Simulation summary

ordered AlSb$_{0.125}$As$_{0.875}$ (F-43m, cubic), Cr interstitial, alloy with an ordered atomic arrangement
functional: HSE
remark: a lower state may be missing; less sure for a partly filled d or f shell; a charge may not be stable; this method missed its lab check
transition level ε(+2/+1) measured from the VBM: 0.03 eV
transition level ε(+2/+1) measured down from the CBM: 1.63 eV

O vacancy with added NH near the interface of amorphous SiO$_2$ on amorphous InGaZnO$_4$, in the amorphous SiO$_2$, 0.3 Å away from interface 1
functional: HISS
remark: one site in one model; a nearby site is lower; a lower state of another sort isn't counted; the passivant doesn't stay bonded at the defect; includes a wider rearrangement of the stack; not checked against measurements
E$_B$ vs. free NH radical, positive if bound, constant charge +2: 3.97 eV
NH binding energy referenced to the isolated radical (Fermi level at the center of the amorphous InGaZnO$_4$ bandgap, positive if favorable): 3.97 eV

tetragonal strontium titanate, substitutional Co impurity at the Ti site, total magnetic moment 2 μB for q = +1 and 1 μB for q = 0
functional: DD-r²SCAN
remark: the same atoms are lower as another defect; the spin is unsure; depends on the cell's size; may include a distortion of the host itself; such values missed their lab check
vertical optical emission energy, conduction band to defect, charge +1 before capture: 2.25 eV
vertical valence-band-to-defect transition energy, initial charge +1: 1.50 eV

In-Zn-O in the amorphous phase (In:Zn at. ratio 5:1), Zn atom (bonded to 4 O at 1.90 to 2.07 Å), defect-free, melt-quenched sample 3
functional: r²SCAN
remark: such values missed their lab check; a learned potential made the glass; the sign means little, as η is near 1
C_Q (e²qQ/h) of ⁶⁷Zn: -18.3 MHz
EFG asymmetry parameter η: 0.93

Tl-doped Si$_3$Ge (P-4m2, 1.5×10²¹ cm⁻³, 4.17% of Si sites substituted), ordered alloy, neutral dopants (periodic supercell), site neighbored by 2 Si and 2 Ge, pristine r2SCAN lattice, site symmetry mm2, spin-orbit coupling excluded
functional: TASK on r²SCAN geometries
remark: not checked against measurements; another form is close in energy, and other methods may prefer it; the band is ill-defined at some k-points; the Fermi level is uncertain
E$_{VBM}$ − E$_F$: 0.435 eV
height of the conduction-band minimum (CBM) above the Fermi energy: 0.939 eV

clean C54 TiSi$_2$(001) surface, Cl atom (in Cl3Mo; bonded to Mo, and to Ti of the surface; one of 2 alike) of reacted MoCl5 (split into Cl3Mo (on Si and Ti) and 2 × Cl (on Ti)), surface coverage 0.64 nm⁻²
functional: PBEsol ΔSCF on r²SCAN+rVV10 geometries
remark: its lab check passed, but had no case like this; the thin slab distorts; the surface is metastable, as it has a lower form; may be in another magnetic state; other products may be lower
binding energy of the Cl 2p3/2 photoemission line (zero at the Fermi level, calibrated using one measured line): 198.85 eV

bare Mo(110), surface Mo atom (bonded to 10 Mo, and to Cl and W of the adsorbate; level with the adsorbate-free surface's top heavy atom; one of 2 alike) beside intact adsorbed WCl5, coverage 0.89 per nm²
functional: PBEsol ΔSCF on r²SCAN+rVV10 geometries
remark: its lab check passed, but had no case like this; at best metastable, as a reacted form is lower
binding energy of the Mo 3d5/2 photoemission line (zero at the Fermi level, calibrated using one measured line): 227.60 eV
Mo 3d5/2 chemical shift referenced to the substrate's own Mo 3d5/2 line: -0.30 eV

orthorhombic tantalum(V) nitride, substitutional K impurity at the Ta site, 8f position, CN = 6 (N), average neighbour distance 2.09 Å
functional: DD-RSH-CAM
remark: a charge may not be stable
transition level ε(+4/+3) measured from the VBM: 0.42 eV
transition level ε(+4/+3) measured down from the CBM: 1.89 eV
transition level ε(+3/+2) measured from the VBM: 0.42 eV
transition level ε(+3/+2) measured down from the CBM: 1.89 eV

Si3H8 adsorbed on Si-terminated NbSi2(10-12) precovered with 6.5 Br per nm², 1.53 nm² cell
functional: optB88-vdW//rev-vdW-DF2
remark: the same calculation in rev-vdW-DF2 missed its lab check on clean surfaces; the surface itself rearranges; an adsorbed state may be short-lived; it may split as it lands; it binds differently on the clean surface
adsorption energy relative to that on the clean surface (positive = destabilized): 0.54 eV

first transition state in the aqueous cleavage of the Si-O bond of Si(CH3)2(OH)-OSi(OH)3 (a cluster model of a low-k organosilicate) by H3PO4 with H3O⁺, 3 further explicit waters, etchant at 1 mol/L, its parts already together, associative path; at this point: Si-O forms
functional: B3LYP-D4/C-PCM
Si-O bond distance (bond to the leaving group): 1.648 Å
modulus of the imaginary frequency ω$_i$: 104 cm^-1
forming Si–O bond distance: 2.320 Å
angle between the forming bond and the leaving-group bond: 83 degrees

the gas-phase protolysis SiHCl(OH)2 + H2O → SiH(OH)3 + HCl
functional: ωB97X-D3(BJ)
length of the reacting Si–Cl bond in the first reactant: 2.06 Å
Mayer bond order in reactant 1 of the Si–Cl bond involved in the reaction: 1.13
q(Si) (Hirshfeld, reactant 1): 0.47 e
H–O interatomic distance for the bond undergoing reaction in the second reactant: 0.96 Å
Mayer bond order (MBO) of the reactive H–O bond in the second reactant: 1.00

hcp cobalt (P6$_3$/mmc, hexagonal), Ga–vacancy pair, in the lowest-lying minimum on its diffusion path
functional: RPBE
remark: a rival form or path lies close; this method missed its lab check
lowest principal elastic dipole moment (positive sign: defect expands the lattice): -1.4 eV
middle principal value of the elastic dipole tensor P$_{ij}$ (positive = expands the crystal): -0.1 eV
largest principal value of the elastic dipole tensor (positive for lattice expansion): 0.2 eV

gaseous InF3(NCMe), name: (acetonitrile)trifluoroindium
functional: G0W0@ωB97X-D3(BJ)//ωB97X-D3(BJ)
remark: not checked against measurements
ionization energy of occupied level 8, counted from the highest, degenerate levels grouped: 19.3 eV
ionization energy of occupied level 9, counted from the highest, degenerate levels grouped: 25.3 eV
ionization energy of occupied level 10, counted from the highest, degenerate levels grouped: 26.8 eV
ionization energy of occupied level 11, counted from the highest, degenerate levels grouped: 31.0 eV
ionization energy of occupied level 12, counted from the highest, degenerate levels grouped: 34.4 eV

Si$_3$Ge in the P-4m2 structure with 1.04% substitution of Si by Bi (3.8×10²⁰ cm⁻³), ordered alloy, neutral dopants (periodic supercell), site neighbored by 2 Si and 2 Ge, pristine r2SCAN lattice, site symmetry mm2, spin-orbit coupling excluded
functional: LAK on r²SCAN geometries
remark: not checked against measurements; another form is close in energy, and other methods may prefer it
change in VBM energy due to doping, with the host atom cores as reference: -0.011 eV
Bloch spectral weight of the VB edge: 99 %
percentage contribution of bismuth to the valence band maximum (VBM): 1.5 %
ΔE$_{CBM}$ (doped minus undoped, host cores aligned): -0.026 eV
retained spectral weight at the conduction band minimum (CBM): 99 %
bismuth character of the conduction band edge: 1.0 %

amorphous SiOCN with 11% H (modelled as Si40O40N18C10H14), reaction Si-O + CH3OH → Si-OCH3 + H-O of one molecule with one Si-O bond, at one 1.68 Å bond picked for a low product, with the attacked Si bonded to 2 O, 1 N and 1 C, and the leaving O to 2 Si at an angle of 153° to the bond
functional: r²SCAN+rVV10
remark: the glass is a bond-switching model
zero-point shift in the energy of the molecular precursor state at the bond (free gas and empty glass as reference): 0.04 eV
ZPE correction to the barrier measured from the separated reactants (free gas and empty glass): 0.00 eV
ZPE correction to the reaction energy (from the gas-phase molecule and pristine glass): 0.08 eV

adsorbed Al(CH$_3$)$_3$ on Al-terminated Al$_3$Ti(110) carrying 15.0 pre-adsorbed F per nm², slab area 1.4 × 10⁻¹⁴ cm² per cell
functional: r²SCAN+rVV10//rev-vdW-DF2
remark: the same calculation in rev-vdW-DF2 missed its lab check on clean surfaces; the surface itself rearranges; the layer has a lower arrangement that the search missed; may include a further rebuilding of the surface
adsorbate binding energy (negative = attractive): -0.92 eV

amorphous indium gallium zinc oxide with an atomic ratio of In:Ga:Zn = 2:3:1, O atom (bonded to 2 In and 1 Ga; 1.80 Å from the defect) at interstitial H (charge +1; as a hydroxyl; nearest metals Ga at 2.5 Å, In at 2.7 Å, In at 2.9 Å, Zn at 3.1 Å and Ga at 3.1 Å)
functional: HSE06 on r²SCAN geometries
remark: such values missed their lab check; a learned potential made the glass; the sign means little, as η is near 1
C_Q(¹⁷O): 4.10 MHz

bare NiAl(110), ordered monolayer of the thiol C6H5F9S (R-SH → RS* + ½ H2, R = 1H,1H,2H,2H-perfluorohexyl), 3.46 molecules per nm², 2 per cell
functional: optB88-vdW on rev-vdW-DF2 geometries
remark: this kind of calculation missed its lab check; such changes were mostly too negative; noisy by about 0.05 eV
ΔWF upon coating: 0.10 eV

cubic Y2O3 (Ia-3), Si on Y's site next to Zr on Y's site, charge -2, C1 symmetry, atom: the defect's Si, with 2 O as neighbours
functional: r²SCAN
O-Si-O angle: 106 degrees

surface reaction Al(CH$_3$)$_3$(a) → Al(CH$_3$)$_2$(a) + CH$_3$(a) on Al-terminated RuAl(100) with Ru preadsorbed at 22.3 atoms nm⁻², slab area 1.07 × 10⁻¹⁴ cm² per cell
functional: optB88-vdW//rev-vdW-DF2
remark: the same calculation in rev-vdW-DF2 missed its lab check on clean surfaces' barriers; the program warned about an electronic state; an adsorbed state may be short-lived; the surface itself rearranges; the layer rearranges into a lower form than its reference; the layer has a lower arrangement that the search missed; the layer is metastable; no saddle was found on the path
maximum energy along the proposed path relative to the separately adsorbed products: 0.68 eV

aqueous [WO2(C2HO4)2(C2H2O4)(H2O)], distorted octahedral, singlet, ligand bound by 3 carboxyl O, protonated at carboxyl O ×4; ligand, in any protonation state: oxalate
functional: ωB97M-V/SMD//B3LYP-D4 with no outer waters
min. Wiberg BO for W–O(carboxyl): 0.23
maximum bond order (Wiberg) between W and a coordinated carboxyl O: 0.56
smallest W–O(oxo) WBI: 1.78
WBI_max(W=O): 1.79
Wiberg bond index (WBI) of the W–water bond: 0.24

loss of one H atom from adsorbed CH$_3$C(CH$_3$)OH to the Pt(111) surface, leaving CH$_3$C(CH$_2$)OH* and H*
functional: rev-vdW-DF2
remark: not checked against measurements
Δ$_r$E for separately adsorbed species: -0.22 eV

(0001) surface of fluorinated α-Al$_2$O$_3$, 10.2 F atoms/nm², reaction Al(NMe2)* + F* + HNMe2(g) → Al(NMe2)2* + HF(g) at a top Al atom (originally bonded to 3 F and 3 O), rebuilt surface, 1.37 nm² simulation cell
functional: rev-vdW-DF2//r²SCAN+rVV10
remark: not checked against measurements; the surface has many rebuilt forms, and lower ones may exist
ΔE$_{rxn}$ for the ligand-uptake step: 0.25 eV

HCl-induced splitting of In(OH)F(H$_2$O)-NHIn(OH)$_2$(H$_2$O) (InN model cluster) at its In–N bond under aqueous conditions, 3 additional explicit water molecules, 1 M preassociated etchant, incoming ligand binds to the metal first
functional: PBE0-D3(BJ)/SMD//B3LYP-D4
remark: this method missed its lab check; the metal has fewer neighbors than in many solids, so may react far more easily than its film; the metal may hold too few waters; ωB97M-V's barriers on metals are below measured ones; forms with a further bridge, which can be much lower, were left out
effective activation Gibbs energy at 25 °C (maximum rise above the lowest preceding minimum, reactants included): 59.4 kJ/mol
log10 of the Eyring rate constant per bond (s⁻¹) at 25 °C and 1 M preassociated etchant: 2.4